Simulation summary

HCOOH(ads) → HCOO(ads) + H(ads) on Mo(110) at an O precoverage of 6.2 nm⁻², lateral cell area: 1.12 nm²
functional: harmonic transition-state theory on rev-vdW-DF2
remark: this method missed its lab check on clean surfaces' barriers; the barrier may be too high, as the path starts above the reactants' lowest state
log10 k<sub>b</sub> (s⁻¹ per site, unit coverages) at 300 °C: 0.1